Calculations on Mg3Nb6O11 in P-3m1 with r2SCAN meta-GGA yield a G-modulus of 95 GPa and a Young's modulus of 246 GPa.

With r2SCAN meta-GGA, we obtain for Ho2Hg3Pb3 in Pmmm a G-modulus of 17 GPa and a Young's modulus of 48 GPa.

With r2SCAN+rVV10, we obtain for ordered Cd0.5Zn0.5Te in P-4m2 a G-modulus of 18 GPa and a Young's modulus of 48 GPa.

With r2SCAN+rVV10, we obtain for Na4Sn2Bi5 in P2/m a G-modulus of 8 GPa and a Young's modulus of 22 GPa.

Calculations on Zr4Al2S in Amm2 with r2SCAN+rVV10 yield a G-modulus of 50 GPa and a Young's modulus of 130 GPa.

With r2SCAN+rVV10, we obtain for Ag2MgSnTe4 in I-42m a G-modulus of 12 GPa and a Young's modulus of 33 GPa.

Calculations on Mg2PtGa in P63/mmc with r2SCAN meta-GGA yield a G-modulus of 53 GPa and a Young's modulus of 135 GPa.

With r2SCAN+rVV10, we obtain for Pb3SnTe4 in R3m a G-modulus of 23 GPa and a Young's modulus of 58 GPa.

With r2SCAN meta-GGA, we obtain for scandium monoselenide in P6_3/mmc a G-modulus of 53 GPa and a Young's modulus of 131 GPa.

Calculations on ordered Mg0.5Zn0.5O in P3m1 with r2SCAN meta-GGA yield a G-modulus of 46 GPa and a Young's modulus of 125 GPa.

With DFT (PBEsol), we obtain for CdAlBiTe in R3m a G-modulus of 18 GPa and a Young's modulus of 48 GPa.

With r2SCAN meta-GGA, we obtain for ZnAlSbTe in Pmn21 a G-modulus of 28 GPa and a Young's modulus of 72 GPa.

With r2SCAN meta-GGA, we obtain for Y3Mg2Cu3 in Cmcm a G-modulus of 21 GPa and a Young's modulus of 56 GPa.

With r2SCAN meta-GGA, we obtain for Tl3MnO6 in R-3 a G-modulus of 33 GPa and a Young's modulus of 91 GPa.

Calculations on zinc indate in P4_122 with r2SCAN meta-GGA yield a G-modulus of 50 GPa and a Young's modulus of 136 GPa.

With r2SCAN meta-GGA, we obtain for UH8C6O6 in P-1 a G-modulus of 8 GPa and a Young's modulus of 20 GPa.